rev-vdW-DF2 predicts that the band of the O-H stretch of hydrogen-bonded OH bonded to Si (the higher in wavenumber of 2 such; one mode per cell) at the reacting site after the step Sn-O-H* + HfCl4 → Sn-O-HfCl3* + HCl (earlier: SnCl4 binds at O-H and loses Cl as HCl, then H2O replaces the grafted group's Cl with OH, releasing HCl (three times)) on OH-terminated α-cristobalite SiO₂(101) with 4.9 single Si-OH groups per nm² (1.6 nm² surface cell) (remark: the product may have lower forms) has a mean length of the stretching bonds of 0.980 Å.